Simulation summary

We ran scalar-relativistic Hartree-Fock on a free pair of neutral zinc and tin atoms (lowest electronic state found, spin-unrestricted) (remark: unlike r2SCAN's) and found that its N_α − N_β at R = 0.35 Å is 2.